Simulation summary

Crystal, Space group, Method, Mixing enthalpy with respect to Cmmm Ni2AlB2 and Cmmm Mo2AlB2 [meV atom⁻¹]
Al2Mo3NiB4, #8, RPA@r2SCAN, 67.07